Computed values

Compound & System & Method & Remark & Result \\
\hline
vapor-phase SiHCl insertion into a bond of Pt(CH$_3$)$_2$(CO)$_2$ producing Pt(SiHClCH$_3$)(CH$_3$)(CO)$_2$ & - & ωB97X-D3(BJ) & - & S(products) − S(reactants) at 298 K and 1 bar -174.9 J/(mol K); ΣZPE(products) − ΣZPE(reactants) 10.7 kJ/mol \\
gas-phase reaction Hf(NHMe)(OMe)3 → Hf(OMe)3 + NHMe & - & PBE0-D3(BJ) & not checked against measurements & reaction entropy at a temperature of 298 K and a pressure of 1 bar 176 J/(mol K) \\
gas-phase ligand exchange GaF3 + Si(CH3)3(N(CH3)2) → Ga(N(CH3)2)F2 + SiF(CH3)3 & - & ωB97X-D3(BJ) & - & S(products) − S(reactants) at 298 K and 1 bar 2.7 J/(mol K); ΣZPE(products) − ΣZPE(reactants) 0.6 kJ/mol \\
bimolecular gas-phase exchange SiHCl$_3$ + GeH$_4$ → SiH$_2$Cl$_2$ + GeH$_3$Cl & - & ωB97X-D3(BJ) & - & S(products) − S(reactants) at 298 K and 1 bar 19.3 J/(mol K); ΣZPE(products) − ΣZPE(reactants) 3.3 kJ/mol \\
the gas-phase oxidative addition Ni(CO)3 + H2S → NiH(SH)(CO)3 & - & ωB97X-D3(BJ) & a species has a lower, rearranged form & S(products) − S(reactants) at 298 K and 1 bar -137.0 J/(mol K); ΣZPE(products) − ΣZPE(reactants) 5.8 kJ/mol \\
the gas-phase silylation V(N(CH3)2)4 + SiH4 → V(N(CH3)2)3(SiH3) + HN(CH3)2 & - & ωB97X-D3(BJ) & - & S(products) − S(reactants) at 298 K and 1 bar 55.6 J/(mol K); ΣZPE(products) − ΣZPE(reactants) 9.6 kJ/mol \\
gas-phase silylation Cu(dmap)2 + SiH2Cl2 → Cu(SiHCl2)(dmap) + Hdmap & Hdmap: 1-dimethylamino-2-propanol, dmap: 1-dimethylamino-2-propoxide & ωB97X-D3(BJ) & - & S(products) − S(reactants) at 298 K and 1 bar 39.1 J/(mol K); ΣZPE(products) − ΣZPE(reactants) 6.4 kJ/mol \\
protolysis reaction TiBr$_4$(g) + CH$_3$C(O)OH(g) → Ti(CH$_3$C(O)O)Br$_3$(g) + HBr(g) & - & ωB97X-D3(BJ) & - & S(products) − S(reactants) at 298 K and 1 bar -8.6 J/(mol K); ΣZPE(products) − ΣZPE(reactants) -13.6 kJ/mol \\
gas-phase reaction HfCp2Cl2 + cyclo[OSiH2OSiH2OSiH2] → Hf(OSiH2OSiH2OSiH2(cyclo[CHCHCHCHCH]))CpCl2 & second reactant: a molecular model of a siloxane ring of three Si; surface modeled: silica & ωB97X-D3(BJ) & - & S(products) − S(reactants) at 298 K and 1 bar -141.7 J/(mol K); ΣZPE(products) − ΣZPE(reactants) -4.1 kJ/mol \\
gas-phase ligand substitution of MoBr$_4$ with SiH$_3$N(CH$_3$)$_2$, giving Mo(N(CH$_3$)$_2$)Br$_3$ and releasing SiH$_3$Br & - & ωB97X-D3(BJ) & - & S(products) − S(reactants) at 298 K and 1 bar 5.7 J/(mol K); ΣZPE(products) − ΣZPE(reactants) -0.8 kJ/mol \\
bimolecular gas-phase exchange Mo(CH$_2$CHCH$_2$)$_4$ + Zn(C$_2$H$_5$)$_2$ → Mo(CH$_2$CHCH$_2$)$_3$(C$_2$H$_5$) + Zn(CH$_2$CHCH$_2$)(C$_2$H$_5$) & - & ωB97X-D3(BJ) & - & S(products) − S(reactants) at 298 K and 1 bar 29.9 J/(mol K); ΣZPE(products) − ΣZPE(reactants) -6.1 kJ/mol \\
reaction of MoH(O)$_2$Cl with H$_2$ to form MoH$_2$(O)$_2$ and HCl in the gas phase & - & ωB97X-D3(BJ) & - & S(products) − S(reactants) at 298 K and 1 bar 16.4 J/(mol K); ΣZPE(products) − ΣZPE(reactants) 5.6 kJ/mol \\
reaction of BBr(OH)$_2$ with H$_2$O to form B(OH)$_3$ and HBr in the gas phase & - & ωB97X-D3(BJ) & - & S(products) − S(reactants) at 298 K and 1 bar -13.6 J/(mol K); ΣZPE(products) − ΣZPE(reactants) -2.5 kJ/mol \\
gas-phase silylation Hf(N(CH3)2)3Cp + Si2H6 → Hf(N(CH3)2)2(SiH3)Cp + SiH3N(CH3)2 & - & ωB97X-D3(BJ) & - & S(products) − S(reactants) at 298 K and 1 bar 20.3 J/(mol K); ΣZPE(products) − ΣZPE(reactants) 3.9 kJ/mol \\
gas-phase insertion Ru(CH3)Cp(CO)2 + SiCl2 → Ru(SiCl2CH3)Cp(CO)2 & - & ωB97X-D3(BJ) & - & S(products) − S(reactants) at 298 K and 1 bar -188.6 J/(mol K); ΣZPE(products) − ΣZPE(reactants) 7.6 kJ/mol \\
gas-phase metathesis reaction between Ti(N(CH$_3$)$_2$)4 and SiH$_2$I$_2$ yielding Ti(N(CH$_3$)$_2$)3I plus SiH$_2$IN(CH$_3$)$_2$ & - & ωB97X-D3(BJ) & - & S(products) − S(reactants) at 298 K and 1 bar -5.5 J/(mol K); ΣZPE(products) − ΣZPE(reactants) 7.3 kJ/mol \\
reaction Al(N(CH$_3$)$_2$)3(g) + SiH$_4$(g) → Al(N(CH$_3$)$_2$)2(SiH$_3$)(g) + HN(CH$_3$)$_2$(g) & - & ωB97X-D3(BJ) & - & S(products) − S(reactants) at 298 K and 1 bar 50.4 J/(mol K) \\
gas-phase reaction CrCp2 + NH3 → CrCp(NH2) + CpH & - & PBE0-D3(BJ) & not checked against measurements; a ground state's spin is unsure & reaction entropy at a temperature of 298 K and a pressure of 1 bar 70 J/(mol K) \\
bimolecular gas-phase exchange Nb(CH$_3$)Cl$_4$ + Al(CH$_3$)$_3$ → Nb(CH$_3$)$_2$Cl$_3$ + Al(CH$_3$)$_2$Cl & - & ωB97X-D3(BJ) & - & S(products) − S(reactants) at 298 K and 1 bar 0.7 J/(mol K); ΣZPE(products) − ΣZPE(reactants) 2.7 kJ/mol \\
the gas-phase protolysis Ni(tmeda)Cl2 + (CH3)2NNH2 → Ni(CH3N(CH3)NH)(tmeda)Cl + HCl & tmeda: tetramethylethylenediamine & ωB97X-D3(BJ) & a ground state's spin is unsure & S(products) − S(reactants) at 298 K and 1 bar -30.3 J/(mol K); ΣZPE(products) − ΣZPE(reactants) -17.1 kJ/mol \\
gas-phase protolysis NbH3Cp2 + N2H4 → NbH3(NH2NH)Cp + CpH & - & ωB97X-D3(BJ) & - & S(products) − S(reactants) at 298 K and 1 bar 26.0 J/(mol K); ΣZPE(products) − ΣZPE(reactants) -8.3 kJ/mol \\
the gas-phase protolysis SiH2I2 + CH3CH(CH3)OH → SiHI2OCH(CH3)2 + H2 & - & ωB97X-D3(BJ) & - & S(products) − S(reactants) at 298 K and 1 bar -63.4 J/(mol K); ΣZPE(products) − ΣZPE(reactants) -17.4 kJ/mol \\
reaction CuI(g) + Si$_2$Cl$_6$(g) → Cu(SiCl$_3$)(g) + SiCl$_3$I(g) & - & ωB97X-D3(BJ) & - & S(products) − S(reactants) at 298 K and 1 bar 22.2 J/(mol K); ΣZPE(products) − ΣZPE(reactants) -0.7 kJ/mol \\
ligand-exchange reaction SiH(N(CH$_3$)$_2$)3 + SiH$_2$Cl$_2$ → SiCl(N(CH$_3$)$_2$)3 + SiH$_3$Cl in the gas phase & - & ωB97X-D3(BJ) & - & S(products) − S(reactants) at 298 K and 1 bar 0.6 J/(mol K); ΣZPE(products) − ΣZPE(reactants) -1.0 kJ/mol \\